When the (110) surface of TiVZn4 (space group P4/mmm) (3.8 Å film) is calculated with r2SCAN (remark: doubtful), the WF is 4.2 eV.
When Br substituting for Se in a sheet of PtSSe (1 in 12) is calculated with PBEsol (remark: doubtful), the WF is 5.0 eV.
When the (100) surface of SrAuZn₂Sn (space group I4mm, tetragonal) (slab thickness = 8.9 Å) is calculated with r2SCAN+SOC, the WF is 3.3 eV.
When neutral antisite Sn on the Se sublattice in a sheet of Pd₅SnSe₂ (periodic cell with 32 atoms) is calculated with r2SCAN (remark: doubtful), the WF is 5.1 eV.
We ran r2SCAN on the (110) surface of SrLa₄Ag₅ (space group P4/mmm, tetragonal) (slab thickness = 10.7 Å) (remark: doubtful: the cells may differ in a second way, such as a distortion that only some of them made, so their differences needn't come from the stated change) and found that its WF is 2.8 eV.
When the (100) surface of BaZn₂AsSb (space group P4/nmm, tetragonal) (slab thickness = 9.7 Å) is calculated with HSE06 (remark: doubtful), the WF is 3.4 eV.
We ran r2SCAN on the (110) surface of Sr₂MgAu (space group P4/mmm, tetragonal) (slab thickness = 10.8 Å) and found that its WF is 2.6 eV.
When the (110) surface of MnAgZn (space group P4/nmm, tetragonal) (slab thickness = 5.9 Å) is calculated with HSE06, the WF is 4.5 eV.
We ran SG4 on the (11-20) surface of Nb₄InB₂P (space group P-6m2, hexagonal) (slab thickness = 6.5 Å) and found that its WF is 3.7 eV.
When the (10-11) surface of MnFe6Ge6 (space group P6/mmm) (7.5 Å film) is calculated with r2SCAN (remark: doubtful), the WF is 4.5 eV.
When the (110) surface of Sn₅Te₆ (space group C2/m, monoclinic) (slab thickness = 6.2 Å) is calculated with r2SCAN+D3(BJ)-ATM, the WF is 4.6 eV.
When a (100) slab of CuAl₈ (roughly 8 Å in thickness, a {110} face of the cubic parent, outermost aluminum substituted with cobalt) is calculated with r2SCAN (remark: doubtful), the WF is 4.6 eV.
When the (101) surface of PdZrAs₂ (space group P4/nmm, tetragonal) (slab thickness = 14.2 Å) is calculated with HSE06, the WF is 4.9 eV.
When the (100) surface of Ti₂TaGe₂ (space group P4/mbm, tetragonal) (slab thickness = 13.5 Å) is calculated with r2SCAN+D3(BJ)-ATM, the WF is 4.2 eV.
We ran HISS on the (010) surface of Y₆Au₅Sn (space group Cmmm, orthorhombic) (slab thickness = 15.2 Å) and found that its WF is 3.5 eV.
We ran PBEsol on the (0001) surface of Hf₆In₂N (space group P-3m1, trigonal) (slab thickness = 15.3 Å) and found that its WF is 4.3 eV.